First-principles data

Calculations on an interstitial Mg atom in fluorite CaF₂ (under the most favourable growth conditions for the dopant, Δμ_Mg = 0 eV relative to the elemental phase) with r2SCAN with HSE06 band edges (remark: a lower state may be missing; not checked against measurements) yield a formation energy (charge +2, Fermi level at VBM) of -10.52 eV, a formation energy (charge +1, Fermi level at VBM) of -2.29 eV and a formation energy ΔE_f with the Fermi level at the center of the bandgap of -1.07 eV.
Calculations on a Br atom (bonded to Zr of the surface; accepting 2 H bonds from O) of reacted HBr (split into Br (on Zr) and H (on O)) on hydroxylated monoclinic ZrO₂(1̄11) surface (4.5 bridging OH/nm²) (adsorbed at a surface density of 0.75 × 10¹⁴ per cm²) with r2SCAN ΔSCF on r2SCAN+rVV10 geometries (remark: not checked against measurements; other products may be lower) yield a Br 3d5/2 XPS chemical shift referenced to the Br atom bonded to H in the free HBr molecule of -4.14 eV, an initial-state component of the Br 3d5/2 binding energy shift with respect to Br bound to H in gaseous HBr of -1.78 eV and a Br 3d5/2 BE shift due to final-state effects, referenced to Br bound to H in HBr vapor of -2.36 eV.
With DFT (r2SCAN), we obtain for Si₃Ge (P-4m2) at a substitutional Ga doping level of 1.5×10²¹/cm³ (12.5% of Ge positions) (ordered alloy, periodically repeated neutral dopants, lattice constants fixed at the undoped r2SCAN values, no SOC) (remark: not checked against measurements) a shift of the valence band maximum on doping, referenced to the host atomic cores of 0.191 eV, a valence-band-edge spectral weight after doping of 95 %, a projection of the VBM state onto Ga of 7.3 %, a doping-induced conduction band edge shift (aligned at the host cores) of 0.128 eV, a Bloch spectral weight of the CB edge of 96 % and a Ga share of the CB edge of 3.7 %.
With ωB97M-V//ωB97X-D3(BJ), we obtain for gaseous RuF2(CO)2 (name: dicarbonyldifluororuthenium) (remark: a ground state's spin is unsure) a 2S+1 (ground state) of 1.
With LAK, we obtain for Sn₂Ni₂La [I4/mmm] (r2SCAN-relaxed structure) an average Fermi velocity of 5.39 ×10⁵ m/s.
With HSE06-D3(BJ)//r2SCAN+rVV10, we obtain for the reaction H2(g) + CH3* → H* + CH4(g) (exchange with a surface group; the molecule's H atom bonds to the surface group's C atom, and the rest of the molecule stays on the surface) at a surface Ga atom on otherwise unpassivated GaAs(110) surface (H bonded to a neighbouring As, A = 1.35 nm² per cell) (remark: not checked against measurements) an E_a (relative to the adsorbed state) of 1.43 eV, an energy of the transition state above the separated reactants of 1.31 eV, an E_b,rev referenced to the adsorbed products of 1.56 eV and an effective energy barrier including the desorption step (largest climb from any state to any later state) of 1.43 eV.
Calculations on the aqueous cleavage of the Si-O bond of Si(CH3)3-OSi(OH)3 (a cluster model of a silylated oxide or low-k film) by H3PO4 (3 further explicit waters, etchant at 1 mol/L, direct path with no adduct) with ωB97M-V/SMD//B3LYP-D4 (remark: this method missed its lab check) yield a gas-phase electronic component of the free-energy barrier at 25 °C of -20.1 kJ/mol, a continuum solvation correction ΔΔG_solv to the free-energy barrier at 25 °C of 60.7 kJ/mol, a zero-point energy contribution to the Gibbs free energy of activation at 25 °C of 3.3 kJ/mol, a thermal contribution to the activation enthalpy (excluding zero-point energy) at 25 °C of -1.4 kJ/mol and a −TΔS‡ at 25 °C of 60.3 kJ/mol.
With RPBE, we obtain for a three-coordinated Si dangling-bond site (all three neighbours O) near the interface of SiO₂ on a Si(001) substrate, interface model 3 (3.6 Å into the amorphous SiO2 from interface 2, total charge 0, reaction: Si-H + HF → Si-F + H2) (remark: one path at one site in one model; not checked against measurements) an initial state (IS) energy with the noninteracting neutral passivated defect and HF gas molecule as the reference of -0.03 eV, a final-state energy minus the summed energies of the separate neutral passivated site and gas-phase HF molecule of -0.89 eV and a reaction energy referenced to isolated reactants, with the products fully separated of -1.20 eV.
Calculations on HfCl4 adsorbed on a full inhibitor layer of acetic acid (bound by AcOH → C2H3O2* + ½ H2; 6.8 per nm²) on clean Co(0001) (1.47 nm² surface unit cell) with r2SCAN+rVV10 yield a shortest distance from the molecule's Hf to an inhibitor's H of 3.24 Å, a Hf height of the precursor above the pristine layer's top heavy atom of 3.5 Å and a net Bader charge on the adsorbed molecule of -0.04 e.
With PBEsol (partly with r2SCAN force constants) + T-matrix and Boltzmann transport, we obtain for interstitial As in diamond cubic Si [Fd-3m] (charge +1, no free-carrier scattering, 1e20 defects/cm³) (remark: the same calculation in r2SCAN missed its lab check on dopants that give free carriers; from a small supercell, whose images affect the defect strongly) a lattice thermal conductivity at 300 K with defect scattering from force-constant changes only (defect mass neglected) of 66.9 W/(m K).
With a collision-limit estimate on ωB97M-V//PBE0-D3(BJ), we obtain for the gas-phase reaction GaH2(NHMe) → GaH2 + NHMe (remark: not checked against measurements) a log10 k_∞ (s⁻¹), upper bound, 200 °C of -21.0, a log10 k_∞ (s⁻¹), upper bound, 300 °C of -14.2 and a log10 k_∞ (s⁻¹), upper bound, 400 °C of -9.3.
Calculations on the reaction SiCl3N(CH3)2* → N(CH3)2* + SiCl3* on Si/Ti-terminated C54-TiSi2(131) (axes a < b < c) with harmonic transition-state theory on RPBE//rev-vdW-DF2 (remark: only an estimate, as no saddle converged; further bonds break past the saddle) yield a log₁₀(k_−1/s⁻¹), reverse step, per site with θ = 1 for each reacting adsorbate, T = 300 °C of -8.8 and a log10 of the reactive sticking coefficient at 300 °C of -14.5.
With scalar-relativistic ωB97M-V, we obtain for an isolated neutral Se–I atom pair (lowest potential curve found, separated-atom asymptote set to zero) (remark: not checked against measurements) an interaction potential at an internuclear distance of 0.3 Å of 10598.8 eV, an interaction potential at an internuclear distance of 0.35 Å of 7214.3 eV, an interaction potential at an internuclear distance of 0.4 Å of 5045.5 eV, an interaction potential at an internuclear distance of 0.45 Å of 3555.7 eV, an interaction potential at an internuclear distance of 0.5 Å of 2588.8 eV and an interaction potential at an internuclear distance of 0.6 Å of 1479.3 eV.
Calculations on the gas-phase reaction SeEt2 → SeEt + Et with a collision-limit estimate on CCSD(T)//PBE0-D3(BJ) (remark: not checked against measurements) yield a log10 k_∞ (s⁻¹), upper bound, 200 °C of -9.6, a log10 k_∞ (s⁻¹), upper bound, 300 °C of -4.4 and a log10 k_∞ (s⁻¹), upper bound, 400 °C of -0.8.
Calculations on the reaction [Ag(H₂O)₄]⁺ + C₃H₄N₂ ⇌ [Ag(C₃H₄N₂)(H₂O)₂]⁺ + 2 H₂O in water (ligand, in any protonation state: pyrazole) with PBE0-D3(BJ)/SMD//B3LYP-D4 with 12 explicit outer waters (remark: the same calculation in ωB97M-V/SMD missed its lab check; the method's mean absolute error on like measurements is 2.2 log units) yield a log₁₀ K_bind (25 °C) of 3.8.
With r2SCAN-D4/SMD//B3LYP-D4 with 12 explicit outer waters, we obtain for the ligand substitution [Cd(H₂O)₇]²⁺ + C₂H₃N₃ ⇄ [Cd(C₂H₃N₃)(H₂O)₅]²⁺ + 2 H₂O in aqueous medium (ligand, in any protonation state: 1,2,4-triazole) (remark: the same calculation in ωB97M-V/SMD missed its lab check; the method's mean absolute error on like measurements is 1.9 log units) a log₁₀ K_bind (25 °C) of 3.7.
Calculations on a Ga-site vacancy adjacent to substitutional Si on the Ga site in wurtzite GaN (charge 0, spin 1, about C1 symmetry, nucleus: N with 3 Ga at 1.92 to 1.93 Å, with the most spin) with r2SCAN on HSE06 geometries (remark: the ground state is unsure) yield a quadrupolar coupling constant C_Q for nitrogen-14 of 3.72 MHz and a net spin within the atom's Voronoi cell of 0.792 electrons.
With r2SCAN on HSE06 geometries, we obtain for an oxygen–aluminum divacancy in theta-Al₂O₃ (charge -2, spin 1/2, on the Al site with 4 O at a mean 1.77 Å and the O site with 3 Al at a mean 1.83 Å, about Cs symmetry, nucleus: Al with 6 O at 1.81 to 2.08 Å, part of the defect, 7.49 Å from the atom with the most spin) (remark: the isotropic part lacks core polarization) a ²⁷Al Fermi contact coupling A_iso of 0.44 MHz and an axial part b of the aluminum-27 hyperfine interaction (A∥ = A_iso + 2b) of 0.05 MHz.
Calculations on the gas-phase dissociation Ir(CO)(PH3)⁺ → Ir(PH3)⁺ + CO with ωB97M-V//ωB97X-D3(BJ) (remark: not checked against measurements; includes a large, rough spin-orbit shift) yield an E_diss at 0 K of 1.87 eV.
Calculations on Au (single atom) / free-standing pristine 1L 1T-HfS₂ (adsorption site, 48-atom periodic sheet) with r2SCAN+rVV10 (remark: the spin state depends on the k-mesh) yield a HOMO level, with the atom-side vacuum level as zero of -5.05 eV and a lowest unoccupied level relative to vacuum on the atom side of -4.92 eV.
With DFT (LDA), we obtain for Hf-doped BaTiO₃ perovskite (1 Hf replacing Ti per 8 f.u.) (single-domain R3m phase at 0 K, strain fixed at the stress-free geometry, pseudocubic a ≤ b ≤ c) (remark: the same calculation in r2SCAN+rVV10 missed its lab check; seems to include a switch that may be irreversible; the cell is polar, so this may be a frozen ferroelectric's response) a large-signal permittivity along c over ±1 MV/cm of 234, a field-induced polarisation along c at 1 MV/cm, stiffer sense of 4.23 μC cm⁻², a W_st at 1 MV/cm (along c, stiffer sense) of 2.01 J/cm³, a polarization change ΔP from 0 to 1 MV/cm along the softer of the ±c directions of 37.05 μC cm⁻² and a stored energy density at 1 MV/cm along c (softer field polarity) of 3.01 J/cm³.
Calculations on the reaction [C2H2N3]* + MoO2Cl2 → Cl* + [C2H2N3]MoO2Cl at a full inhibitor layer of 1,2,4-triazole (bound by triazole + OH* → C2H2N3* + H2O; 3.4 per nm²), less one molecule per cell, on amorphous SiO₂ surface bearing 4.1 OH groups per nm² (1.45 nm² supercell, gas pressure 10 Pa) with transition-state theory on optB88-vdW//r2SCAN+rVV10 (remark: not checked against measurements; one patch of a glass that a learned potential made; the slab has a lower form; with estimated vibrations) yield a lg(k/s⁻¹) for the reaction starting from the adsorbed state, 400 °C of 4.7.
With rev-vdW-DF2 with HSE06 band edges, we obtain for Pd on Y's site in cubic Y2O3 [Ia-3] (on the 8a site with 6 O neighbours at a mean 2.28 Å, with the pure elements as reservoirs) (remark: not checked against measurements) a formation energy ΔE_f with the Fermi level at the center of the bandgap of 9.30 eV and a most stable charge state with the Fermi level at midgap of 0.00 e.
Calculations on Pca2₁ Hf₀.₅Zr₀.₅O₂ with 3.12% Mg on cation sites, compensated by vacancies on 1.56% of O sites ((111)-oriented film at +1% biaxial strain, single Zr₁₆Hf₁₅MgO₆₃ special quasirandom structure) with r2SCAN+rVV10 yield a V per cation of 33.91 Å³, a mean polar off-site displacement of the anion sublattice from fluorite of 0.263 Å and a mean in-plane stress (tensile positive) of 3.8 GPa.